Calculations on B₄N₃P (P3m1, #156) with PET-OMat-S (machine-learned potential) yield a frequency of the lowest Γ-point optical mode (negative values denote imaginary frequencies) of 215.7 1/cm.

Calculations on Al₇GaP₄As₄ (Pmm2, #25) with GFN1-xTB (tight binding) yield a frequency of the lowest Γ-point optical mode (negative values denote imaginary frequencies) of 68.56 1/cm.

With PBEsol, we obtain for w-boron nitride a frequency of the lowest Γ-point optical mode (negative values denote imaginary frequencies) of 468.0 1/cm.

With LDA, we obtain for Na₃In (Fm-3m, #225) (at the lattice parameters of Na₃Hg) a frequency of the lowest Γ-point optical mode (negative values denote imaginary frequencies) of 122.1 1/cm.

Calculations on O3-NaCoO2 (R-3m) (+2% uniaxial strain along [1-100]) with PBEsol yield a frequency of the lowest Γ-point optical mode (negative values denote imaginary frequencies) of 194.6 1/cm.

Calculations on LiAuO (Fddd, #70) with MACE-MPA-0 (machine-learned potential) yield a frequency of the lowest Γ-point optical mode (negative values denote imaginary frequencies) of -144.3 1/cm.

Calculations on SrSi₆N₈ (Imm2, #44) with PBEsol yield a frequency of the lowest Γ-point optical mode (negative values denote imaginary frequencies) of 76.70 1/cm, a direction-averaged optical dielectric constant of 4.673 and a n_avg (long-wavelength limit, mean over directions) of 2.162.

With rigid-ion Morse (force field), we obtain for titanium orthosilicate (TiSiO₄) (P2, #3) a frequency of the lowest Γ-point optical mode (negative values denote imaginary frequencies) of 32.12 1/cm.

With MACE-MPA-0 (machine-learned potential), we obtain for BaPbRu₂O₆ (I-42m, #121) a frequency of the lowest Γ-point optical mode (negative values denote imaginary frequencies) of -59.08 1/cm.

With PET-OMat-S (machine-learned potential), we obtain for VW₂MoSi₈ (Cmmm, #65) a frequency of the lowest Γ-point optical mode (negative values denote imaginary frequencies) of 106.3 1/cm.

Calculations on BaPbTi₂O₆ (Amm2, #38) with PBE yield a frequency of the lowest Γ-point optical mode (negative values denote imaginary frequencies) of 36.79 1/cm, a direction-averaged optical dielectric constant of 6.206 and a n_avg (long-wavelength limit, mean over directions) of 2.491.

Calculations on In₂Al₃Sb₂As₃ (R3m, #160) with MACE-MPA-0 (machine-learned potential) yield a frequency of the lowest Γ-point optical mode (negative values denote imaginary frequencies) of 29.98 1/cm.

Calculations on cubic perovskite rubidium magnesium fluoride with PBEsol yield a frequency of the lowest Γ-point optical mode (negative values denote imaginary frequencies) of 146.3 1/cm, a direction-averaged optical dielectric constant of 2.232, a n_avg (long-wavelength limit, mean over directions) of 1.494 and a Δn (ne − no) of 0.000.

Calculations on Hf₂SnSiO₈ (I-4m2, #119) with MACE-MPA-0 (machine-learned potential) yield a frequency of the lowest Γ-point optical mode (negative values denote imaginary frequencies) of 57.13 1/cm.

With PBE, we obtain for NiAs-type SnCu (P63/mmc) a frequency of the lowest Γ-point optical mode (negative values denote imaginary frequencies) of 105.4 1/cm.

Calculations on WMoSTe3 (P3m1) (-2% biaxial strain in the (0001) plane) with rev-vdW-DF2 yield a frequency of the lowest Γ-point optical mode (negative values denote imaginary frequencies) of 27.31 1/cm.

With LDA, we obtain for In₂Cu (Fm-3m, #225) (uniaxially strained by +1.6% along [001], zero transverse strain) a frequency of the lowest Γ-point optical mode (negative values denote imaginary frequencies) of 117.0 1/cm.

With PBE+D3(BJ), we obtain for ordered AlSe₀.₇₅S₀.₂₅ (P3m1, #156) a frequency of the lowest Γ-point optical mode (negative values denote imaginary frequencies) of 22.91 1/cm and a direction-averaged optical dielectric constant of 6.605.

With WC, we obtain for RhAl₃ (Pm-3m, #221) a frequency of the lowest Γ-point optical mode (negative values denote imaginary frequencies) of 136.6 1/cm.

With MACE-MPA-0 (machine-learned potential), we obtain for Fe₂Pt₃Ni₃ (P-4m2, #115) a frequency of the lowest Γ-point optical mode (negative values denote imaginary frequencies) of 90.04 1/cm.

Calculations on cubic perovskite cesium cadmium fluoride (under uniaxial strain of +2% in the [110] direction) with PBEsol yield a frequency of the lowest Γ-point optical mode (negative values denote imaginary frequencies) of 70.34 1/cm.

With PET-OMAD-S+D3(BJ) (machine-learned potential), we obtain for zinc-blende copper(I) chloride (uniaxially strained by +4.5% along [110], zero transverse strain) a frequency of the lowest Γ-point optical mode (negative values denote imaginary frequencies) of 150.6 1/cm.

With PBEsol, we obtain for PbSi₂Ge₃ (I-4m2, #119) a frequency of the lowest Γ-point optical mode (negative values denote imaginary frequencies) of 40.92 1/cm.

Calculations on spinel cobalt orthotitanate (Fd-3m, #227) with PBEsol yield a frequency of the lowest Γ-point optical mode (negative values denote imaginary frequencies) of 89.41 1/cm.

With optB86b-vdW, we obtain for Li₂Sn (Fm-3m, #225) a frequency of the lowest Γ-point optical mode (negative values denote imaginary frequencies) of 274.7 1/cm.

With PBEsol, we obtain for Sr₂HfSnO₆ (C2/m, #12) (P = 8 GPa) a frequency of the lowest Γ-point optical mode (negative values denote imaginary frequencies) of 80.12 1/cm, a direction-averaged optical dielectric constant of 4.230 and a n_avg (long-wavelength limit, mean over directions) of 2.057.

Calculations on MnPtGa (F-43m) with PET-OMat-S (machine-learned potential) (remark: not the ground state) yield a frequency of the lowest Γ-point optical mode (negative values denote imaginary frequencies) of 161.3 1/cm.

Calculations on NbAg₇ (Im-3m, #229) with PBE yield a frequency of the lowest Γ-point optical mode (negative values denote imaginary frequencies) of -55.28 1/cm.

With rVV10, we obtain for CrSe2 (P-3m1) a frequency of the lowest Γ-point optical mode (negative values denote imaginary frequencies) of 135.6 1/cm.

With PBEsol, we obtain for Na₂HCl (R-3m, #166) (-1.6% equibiaxial strain in (0001)) a frequency of the lowest Γ-point optical mode (negative values denote imaginary frequencies) of 138.0 1/cm and a direction-averaged optical dielectric constant of 2.873.

Calculations on magnesium tin nitride (MgSnN₂) (P-4m2, #115) with PET-OMat-S (machine-learned potential) yield a frequency of the lowest Γ-point optical mode (negative values denote imaginary frequencies) of 192.2 1/cm.

With PET-OMat-S (machine-learned potential), we obtain for MgPbS₂ (P4/mmm, #123) a frequency of the lowest Γ-point optical mode (negative values denote imaginary frequencies) of -93.29 1/cm.